Calculated properties

[RPBE//rev-vdW-DF2] surface reaction CH₃C(ads) + O(ads) → CH₂C(ads) + OH(ads) on Mo(110) (remark: not checked against measurements): reaction energy (each species adsorbed separately) = 1.19 eV
[rev-vdW-DF2//r²SCAN+rVV10] amorphous SiO2 with 4.1 OH per nm², reaction O-H* + Ru(tmm)(CO)3 → O-Ru(CO)3(tmm·H)* (Ru(tmm)(CO)3 = tricarbonyl(trimethylenemethane)ruthenium) at a full inhibitor layer of trimethoxy(phenyl)silane (bound by SiPh(OMe)3 + H* → SiC8H11O2* + CH4O; 2.1 per nm²), less one molecule per cell,, 1.45 nm² cell (remark: not checked against measurements; one patch of a glass that a learned potential made; the reference layer relaxed to a lower form; the slab has a lower form): reaction energy (from the separated reactants to the adsorbed products) = -0.42 eV
[rev-vdW-DF2] dissociation of adsorbed SiCl₂(CH₃)₂ into adsorbed SiCl(CH₃)₂ and Cl on Ru(0001) (remark: not checked against measurements): reaction energy (each species adsorbed separately) = -1.70 eV
[r²SCAN+rVV10//rev-vdW-DF2] dissociation AlH₂(Me-amd)* → AlH₂* + Me-amd* on the Ir(111) surface, Me-amd: N,N'-dimethylacetamidinate (remark: this method puts whole depositions too far uphill; a bond is so stretched that an adsorbate may be little more than its pieces): reaction energy (each species adsorbed separately) = 0.41 eV
[r²SCAN+rVV10] amorphous phase of HfSiO₄, reaction Hf-O + H2O → Hf-OH + H-O of one molecule with one Hf-O bond, at one 1.98 Å bond picked as typical, with the attacked Hf bonded to 6 O, and the leaving O to 1 Si and 1 Hf at an angle of 134° to the bond (remark: this method missed its lab check on reaction energies; a learned potential made the glass; other bonds change too; the search is unsure in glasses with a metal; the attacked bond doesn't fully break): reaction energy (from the free gas and the empty glass, negative if favourable) = -0.04 eV
[optB88-vdW//r²SCAN+rVV10] amorphous Al₂O₃ with 7.2×10¹⁴ OH/cm², reaction C5H9O2* + H2 → tBuCOOH + H* at a full inhibitor layer of pivalic acid (bound by tBuCOOH + OH* → C5H9O2* + H2O; 3.6 per nm²), 1.11 nm² cell (remark: r2SCAN+rVV10 missed its lab check on layers' densities and losses; one patch of a glass that a learned potential made; the slab has a lower form): reaction energy (from the separated reactants to the adsorbed products) = 0.99 eV, reaction energy (from the separated reactants to the separated products) = 2.39 eV, desorption energy of the gaseous product = 1.40 eV
[RPBE//rev-vdW-DF2] bond scission in CH₃C(CH)N* yielding CH₂C(CH)N* + H* on hexagonal MoSi₂(10-11) terminated by Si atoms (remark: not checked against measurements): reaction energy (each species adsorbed separately) = 0.33 eV
[r²SCAN+rVV10] clean Cu(111) surface, reaction RuO4 → RuO3* + O* at a full inhibitor layer of aniline (bound by aniline → C6H6N* + ½ H2; 5.4 per nm²), less one molecule per cell,, 1.48 nm² cell (remark: not checked against measurements): reaction energy (from the separated reactants to the adsorbed products) = -2.32 eV
[rev-vdW-DF2] surface reaction CH₃C(CH₂)N(ads) + O(ads) → CH₃C(CH)N(ads) + OH(ads) on W(110) (remark: not checked against measurements): reaction energy (each species adsorbed separately) = 0.75 eV
[r²SCAN+rVV10//rev-vdW-DF2] NH₂NH(a) → NHNH(a) + H(a) on the Rh(111) surface with a preadsorbed fluorine density of 11.9 atoms/nm², 1.01 nm² cell (remark: not checked against measurements; the slab's lower magnetic state isn't used): reaction energy (each species adsorbed separately) = 1.30 eV
[rev-vdW-DF2//r²SCAN+rVV10] Si(100)-(2×1), with one H on each dimer atom, etch step (*Si)2(*SiH)SiF + F(g) → (*Si)2SiF2 + *SiH• (F• breaking the Si-Si dimer bond), 1.18 nm² cell (remark: not checked against measurements): reaction energy (from the separated reactants to the product) = -4.12 eV
[r²SCAN+rVV10//rev-vdW-DF2] SiHBr* → SiBr* + H* on Si-terminated TiSi(210) (b < c < a) (remark: not checked against measurements): reaction energy (each species adsorbed separately) = 0.25 eV